Computed values

Pd-Ag-Au compound PdAg2Au4 in Cmmm by r2SCAN → ε″ (interband, 3 eV) 6.8, ε″ (interband, 5 eV) 4.6